Within rev-vdW-DF2//r²SCAN+rVV10, (dimethylamino)trimethylsilane adsorbed on amorphous SiO₂ with 4.1×10¹⁴ OH/cm² (1.45 nm² cell) (remark: not checked against measurements; one patch of a glass that a learned potential made; the slab has a lower form) is found to have a molecular adsorption energy (negative if bound) of -1.06 eV.
gaseous CFClBr2 (name: dibromochlorofluoromethane) was studied in ωB97X-D3(BJ), where its Cl-C-F angle equals 109 degrees.
An oxygen vacancy neighboring a tin-for-hafnium substitution in monoclinic HfO₂ (charge -1, spin 1/2, on the O site with 3 Hf at a mean 2.08 Å, about C1 symmetry, nucleus: Hf with 6 O at 2.03 to 2.19 Å, 3.4 Å from the atom with the most spin) was studied in DD-PBE0 on HSE06 geometries (remark: the isotropic part lacks core polarization), where its isotropic ¹⁷⁷Hf hyperfine coupling a equals 85.2 MHz and its axial ¹⁷⁷Hf hyperfine coupling b (A∥ = a + 2b) equals 5.91 MHz.
Within ωB97M-V/SMD//B3LYP-D4 with no outer waters, the aqueous species SbCl(OH)₃⁻ (seesaw, singlet) is found to have a Wiberg bond order from Sb to Cl of 0.28, a lowest Wiberg bond order from Sb to hydroxide of 0.63 and a highest Wiberg bond order from Sb to hydroxide of 0.66.